1. Ba2Y3Ge4 (Pnma), (100) surface: DFT (r2SCAN) E_surf 0.8 J/m²
2. Pd4SbTe6I(0001) surface (P3m1): r²SCAN+rVV10 E_surf 0.3 J/m²
3. LiIrAsP(10-10) surface (P6_3mc): DFT (r2SCAN) E_surf 0.9 J/m²
4. BaNi2P4(133) surface (Fddd), treated as non-magnetic: DFT (r2SCAN) E_surf 0.8 J/m²
5. TaMo7Ge16 (I4/mmm), (001) surface: DFT (r2SCAN) E_surf 1.5 J/m²
6. CsAlAs2Se5(20-1) surface (P1): DFT (r2SCAN) (remark: may be polar) E_surf 0.4 J/m²
7. Zr3Si2C2(10-12) surface (P-3m1): DFT (PBEsol) E_surf 1.5 J/m²
8. La2Ru(011) surface (Pnma): DFT (r2SCAN) E_surf 0.8 J/m²
9. PaV2Ge2C(001) surface (P4/mmm): DFT (r2SCAN) E_surf 1.4 J/m²
10. Sm2IrB3 (P6/mmm), (20-21) surface: DFT (r2SCAN) E_surf 1.1 J/m²
11. Sc2Mg7(02-21) surface (R3m): DFT (r2SCAN) E_surf 0.9 J/m²
12. TbCu4Cd(210) surface (F-43m): DFT (r2SCAN) E_surf 1.6 J/m²